First-principles data

the reaction Ru(Me-amd)2(CO)2* + H* → Ru(Me-amd)(CO)2* + HMe-amd* on Ru(0001) precovered with 10.1 H per nm² (1.59 nm² cell, HMe-amd: N,N'-dimethylacetamidine, Me-amd: N,N'-dimethylacetamidinate) was studied in harmonic transition-state theory on r²SCAN+rVV10//rev-vdW-DF2 (remark: the same calculation in rev-vdW-DF2 missed its lab check on clean surfaces' barriers; the search may have missed a lower arrangement of the layer; the barrier may be too low, as DFT didn't follow the whole path; may be too fast, as any rise to the separated fragments isn't counted), where its log10 of the forward rate constant in s⁻¹ (200 °C, per site at unit coverages) equals -0.9, its log10 of the forward rate constant in s⁻¹ (300 °C, per site at unit coverages) equals 2.0 and its log10 of the forward rate constant in s⁻¹ (400 °C, per site at unit coverages) equals 4.0.
*Ir(CH2CHCH2)(CO)3 → *Ir(CH2CHCH)(CO)3 + *H on Ir(111) predosed with oxygen to 7.4 atoms nm⁻² (surface cell area 1.61 nm²) was studied in harmonic transition-state theory on r²SCAN+rVV10//rev-vdW-DF2 (remark: the same calculation in rev-vdW-DF2 missed its lab check on clean surfaces' barriers; a ligand is bound by another atom than usual; an adsorbed state may be short-lived; the barrier may be far too high, as the path may not begin at the reactant's lowest pose; may be too fast, as any rise to the separated fragments isn't counted), where its log10 of the forward rate constant in s⁻¹ (200 °C) equals 2.0, its log10 of the forward rate constant in s⁻¹ (300 °C) equals 4.0 and its log10 of the forward rate constant in s⁻¹ (400 °C) equals 5.4.